Computed values

1. rhombohedral BaTiO3 (R3m), La on Ti's site: r2SCAN with HSE06 band edges (remark: this method missed its lab check) upper limit of the stable charge-state range 1 e